First-principles data

wet-chemical step in which aqueous OH⁻ breaks the Si-Cl bond on post-halogen-etch silicon (modeled as the cluster Si(SiH3)3-Cl), direct reaction in 1 M etchant without forming an adduct, 2 extra explicit solvent waters by LC-ωPBE-D3(BJ)/SMD//B3LYP-D4 (remark: this method missed its lab check; no saddle was found, so a constrained structure stands in for it) -> Gibbs energy at 25 °C of the activated complex (forming Si···O, breaking Si···Cl, transfer of H) minus that of the isolated reactants 36.9 kJ mol⁻¹
aqueous-phase scission of the scandium–oxygen bond in ScF2(H2O)-OSc(OH)2(H2O) (a molecular model for Sc2O3) by the OH⁻ ion, 3 additional explicit water molecules, 1 M etchant, hydrolysis by ωB97M-V/SMD//B3LYP-D4 (remark: this method missed its lab check; includes the metal's uptake of water; the metal may hold too few waters; forms with a further bridge, which can be much lower, were left out) -> Gibbs energy of the transition state relative to the separated reactants (Sc-O breaking and H transfer, 25 °C) -71.5 kJ mol⁻¹, ΔG(separated reactants → product complex) at 25 °C -85.7 kJ mol⁻¹
aqueous oxidation of the Ge-H bond of Ge(GeH3)3-H (a germanium cluster model) by H2O2 with NH3, one-step oxidation mechanism, with 3 additional explicit waters, etchant as a preformed complex at 1 M by ωB97M-V/C-PCM//B3LYP-D4 (remark: this method missed its lab check; probably too high, as this functional overestimates saddles with a long O-O bond) -> ΔGTS relative to separated reactants, Ge-O formation, H-O formation, Ge-H scission, O-O scission and H transfer, 25 °C 170.7 kJ mol⁻¹
NH3-assisted W-O hydrolysis step in aqueous etching of WO3 (modeled by the WO2(OH)-OWO2OH cluster), 3 additional explicit water molecules, 1 M etchant, hydrolysis by LC-ωPBE-D3(BJ)/SMD//B3LYP-D4 (remark: this method missed its lab check; the vibrations don't confirm a saddle; includes the metal's uptake of water; the metal may hold too few waters; forms with a further bridge, which can be much lower, were left out) -> free energy barrier to W–O bond breaking measured from the isolated reactants at 25 °C -42.9 kJ mol⁻¹